When the reaction AlH(CH3)2* → Al(CH3)2* + H* on Al-terminated θ-CuAl2(001) precovered with 6.8 CH3 per nm² (1.46 nm² surface supercell) is calculated with rev-vdW-DF2 (remark: this method missed its lab check on clean surfaces' barriers; the surface itself rearranges; the layer rearranges into a higher form than its reference, and a lower one may exist; the barrier may be too high, as the path starts above the reactants' lowest state), the barrier height from the adsorbed reactant to the transition state is 0.60 eV and the E_TS − E(separately adsorbed products) is 0.30 eV.

When SiH2I* ⟶ SiHI* + H* at the Ni-terminated (100) facet of δ-phase Ni2Si (lattice constants b < a < c) is calculated with r²SCAN+rVV10//rev-vdW-DF2 (remark: the same calculation in rev-vdW-DF2 missed its lab check; a pose with a barely broken bond is lower), the barrier height from the adsorbed reactant to the transition state is 0.59 eV.

We ran rev-vdW-DF2 on Ir(hfac)(CO)2* → Ir(CO)2* + hfac* on the Ir(111) surface (hfac: hexafluoroacetylacetonate) (remark: this method missed its lab check; DFT didn't follow the whole path) and found that its barrier height from the adsorbed reactant to the transition state is 0.85 eV and its saddle-point energy with respect to the gaseous reactant is -2.00 eV.

When splitting of chemisorbed SiCl2I into adsorbed SiClI and a chlorine adatom on Si-terminated C54-type TiSi2(111) is calculated with RPBE//rev-vdW-DF2, the barrier height from the adsorbed reactant to the transition state is 0.21 eV.